Q: What does RPBE//rev-vdW-DF2 give for the surface reaction CCHCHCHCCHC* + O* ⟶ CCHCCHCHCC* + OH* on the Ru(10-11) slab?
A: The activation energy E_a (reference: reactants adsorbed separately) is 1.84 eV.

Task: estimate the rev-vdW-DF2 result for the Langmuir–Hinshelwood step F* + Si3H8* → SiH3SiH2SiH2* + HF* over silicon-terminated C49-TiSi2(021) (a < c < b cell) (remark: this method missed its lab check; an adsorbate has partly split; the surface itself rearranges; a lower path, on which other bonds change too, may exist; a much lower path may exist).
Answer: activation energy E_a (reference: reactants adsorbed separately) 2.25 eV

Q: What does optB88-vdW//rev-vdW-DF2 give for the reaction Ti(CH3)Br3* + H* → TiBr3* + CH4* on Al-terminated γ-TiAl(110) (remark: the same calculation in rev-vdW-DF2 missed its lab check; a much lower path may exist)?
A: The activation energy E_a (reference: reactants adsorbed separately) is 1.46 eV.

Task: estimate the rev-vdW-DF2 result for the surface reaction Rh(CH3)(CO)2* + H* ⟶ Rh(CO)2* + CH4* on the Rh(211) slab (remark: this method missed its lab check).
Answer: activation energy E_a (reference: reactants adsorbed separately) 0.72 eV

Q: What does optB88-vdW//rev-vdW-DF2 give for H2O* + O* → 2 OH* on the Al/Sc-terminated Al3Sc(111) surface (remark: the same calculation in rev-vdW-DF2 missed its lab check)?
A: The activation energy E_a (reference: reactants adsorbed separately) is 0.50 eV.

Q: What does r2SCAN+rVV10//rev-vdW-DF2 give for the reaction Ru(EtCp)2* + H* → Ru(EtCp)* + EtCpH* on Al-terminated RuAl(100) (EtCpH: 1-ethylcyclopentadiene) (remark: the same calculation in rev-vdW-DF2 missed its lab check; only an estimate, as no saddle converged)?
A: The activation energy E_a (reference: reactants adsorbed separately) is 2.40 eV.

Task: estimate the RPBE//rev-vdW-DF2 result for *Ti(N(CH3)2)2Cl2 + *AlI3 → *Ti(N(CH3)2)2Cl + *AlClI3 on Al3Ti(110) (Al-terminated) (remark: the program warned about an electronic state; only an estimate, as no saddle converged; further bonds break past the saddle).
Answer: activation energy E_a (reference: reactants adsorbed separately) 1.53 eV

Task: estimate the rev-vdW-DF2 result for the surface reaction CH2C(O)CHC(CH2)O* + O* ⟶ CH2C(O)CHC(CH)O* + OH* on the Mo(111) slab (remark: this method missed its lab check).
Answer: activation energy E_a (reference: reactants adsorbed separately) 1.37 eV

Task: estimate the RPBE//rev-vdW-DF2 result for the reaction Ir(acac)3* + O* → Ir(acac)2* + CH3C(O)2CHC(CH3)O* on Ir(211) (acac: acetylacetonate) (remark: the path may rise further; only an estimate, as no saddle converged; further bonds break past the saddle).
Answer: activation energy E_a (reference: reactants adsorbed separately) 2.76 eV

Q: What does rev-vdW-DF2 give for the surface reaction SiH4_ads + I_ads → SiH3_ads + HI_ads on Si-terminated tetragonal MoSi2(112) (remark: this method missed its lab check)?
A: The activation energy E_a (reference: reactants adsorbed separately) is 1.11 eV.

Task: estimate the RPBE//rev-vdW-DF2 result for the reaction TaH3Cp2* + H* → TaH3(Cp)* + CpH* on Si-terminated TaSi2(10-12) (remark: a lower path, on which other bonds change too, may exist; only an estimate, as no saddle converged; further bonds break past the saddle).
Answer: activation energy E_a (reference: reactants adsorbed separately) 2.01 eV

Task: estimate the rev-vdW-DF2 result for the reaction Ti(CH3CH(CH3)O)* + H* → Ti* + CH3CH(CH3)OH* on N/Ti-terminated TiN(100) (remark: this method missed its lab check; the saddle is only one stage's, and another may be higher; DFT didn't follow the whole path).
Answer: activation energy E_a (reference: reactants adsorbed separately) 1.39 eV

Task: estimate the rev-vdW-DF2 result for the reaction acac* + HI* → Hacac* + I* on Ni(111) (Hacac: acetylacetone (enol), acac: acetylacetonate) (remark: this method missed its lab check).
Answer: activation energy E_a (reference: reactants adsorbed separately) 0.09 eV

Task: estimate the r2SCAN+rVV10//rev-vdW-DF2 result for Si2H6* + Cl* → SiH3SiH2* + HCl* on Si-terminated RhSi(011) (MnP-type, b < a < c) (remark: the same calculation in rev-vdW-DF2 missed its lab check; a lower minimum lies just before the saddle; further bonds break past the saddle).
Answer: activation energy E_a (reference: reactants adsorbed separately) 1.16 eV

Q: What does optB88-vdW//rev-vdW-DF2 give for the reaction NH3* + I* → NH2* + HI* on Ni/Si-terminated NiSi(111) (remark: the same calculation in rev-vdW-DF2 missed its lab check)?
A: The activation energy E_a (reference: reactants adsorbed separately) is 1.43 eV.

Q: What does RPBE//rev-vdW-DF2 give for the reaction step NiCl2* + Al(CH3CH(CH2)CH3)2* → NiCl* + Al(CH3CH(CH2)CH3)2Cl* on NiAl(110) with both Al and Ni in the terminating layer (remark: the saddle has no imaginary mode on a rigid slab)?
A: The activation energy E_a (reference: reactants adsorbed separately) is 0.59 eV.

Q: What does r2SCAN+rVV10//rev-vdW-DF2 give for the surface reaction CH3NCH2* + O* ⟶ CH3NCH* + OH* on the Cu(111) slab (remark: the same calculation in rev-vdW-DF2 missed its lab check; a lower minimum lies just before the saddle)?
A: The activation energy E_a (reference: reactants adsorbed separately) is 0.76 eV.

Task: estimate the r2SCAN+rVV10//rev-vdW-DF2 result for the Langmuir–Hinshelwood reaction HI(a) + O(a) → OH(a) + I(a) on the Si-terminated (011) face of IrSi (Miller indices for b < a < c) (remark: the same calculation in rev-vdW-DF2 missed its lab check).
Answer: activation energy E_a (reference: reactants adsorbed separately) 0.02 eV

Task: estimate the optB88-vdW//rev-vdW-DF2 result for the reaction Ni(tmeda)Cl2* + Si* → Ni(tmeda)Cl* + SiCl* on Si-terminated NiSi2(111) (tmeda: tetramethylethylenediamine) (remark: the same calculation in rev-vdW-DF2 missed its lab check; further bonds break past the saddle).
Answer: activation energy E_a (reference: reactants adsorbed separately) 0.73 eV

Q: What does optB88-vdW//rev-vdW-DF2 give for the reaction NH2* + O* → NH* + OH* on N-terminated ε-TaN(10-11) (remark: the same calculation in rev-vdW-DF2 missed its lab check; the barrier may be too low, as DFT didn't follow the whole path; a much lower path may exist)?
A: The activation energy E_a (reference: reactants adsorbed separately) is 1.47 eV.

Q: What does optB88-vdW//rev-vdW-DF2 give for the elementary step H2(ads) + F(ads) → HF(ads) + H(ads) on W(110) (remark: the same calculation in rev-vdW-DF2 missed its lab check)?
A: The activation energy E_a (reference: reactants adsorbed separately) is 0.86 eV.

Task: estimate the r2SCAN+rVV10//rev-vdW-DF2 result for the surface step MoF5* + Si* ⟶ MoF4* + SiF* on Mo3Si(110) terminated by Si (remark: the same calculation in rev-vdW-DF2 missed its lab check; the path may rise further; only an estimate, as no saddle converged).
Answer: activation energy E_a (reference: reactants adsorbed separately) 1.01 eV

Q: What does rev-vdW-DF2 give for Pt(CH3)2* + H* → Pt(CH3)* + CH4* on the Si-terminated PtSi(011) surface (b < a < c) (remark: this method missed its lab check; a pose with a barely broken bond is lower; a much lower path may exist)?
A: The activation energy E_a (reference: reactants adsorbed separately) is 1.26 eV.

Q: What does rev-vdW-DF2 give for the reaction SiCH3* + H* → CH4* + Si* on Si-terminated TiSi(210) (axes b < c < a) (remark: this method missed its lab check; a lower path, on which other bonds change too, may exist)?
A: The activation energy E_a (reference: reactants adsorbed separately) is 2.09 eV.